DFT results

With DFT (r2SCAN), we obtain for Sr2PtZn (space group P21/m) an average Pt-site bond length (2 nearest neighbors) of 2.574 Å.